First-principles data

| formula | case | functional | remark | monolayer formation energy per molecule from the uncoated substrate and the vapor (negative values favorable) [eV] |
|---|---|---|---|---|
| bare Al(111) surface | ordered monolayer of the carboxylic acid C8H8O2 (R-COOH → RCOO* + ½ H2, R = benzyl), surface density 4.15 molecules per nm², 2 in each cell | optB88-vdW on rev-vdW-DF2 geometries | not checked against measurements; a thicker slab binds a little more weakly | -2.43 |
| bare m-ZrO2(-111) surface | ordered monolayer of the sulfonic acid C10H5F17O3S (R-SO3H → RSO3* + H*, R = 1H,1H,2H,2H-perfluorodecyl, H* on a surface anion), surface density 3.38 molecules per nm², 3 in each cell | BEEF-vdW on rev-vdW-DF2 geometries | not checked against measurements | -3.05 |
| bare wurtzite ZnO(10-10) | ordered monolayer of the phosphonic acid C6H7O3P (R-PO(OH)2 → RPO3H* + H*, R = phenyl, H* on a surface anion), 2.39 molecules per nm², 2 per cell | optB88-vdW on rev-vdW-DF2 geometries | not checked against measurements; protons moved, so the layer isn't quite the equation's product | -3.80 |
| bare Rh(111) | ordered monolayer of the amine C4H11N (R-NH2 → RNH2*, R = butyl), 5.36 molecules per nm², 1 per cell | optB88-vdW on rev-vdW-DF2 geometries | not checked against measurements | -1.34 |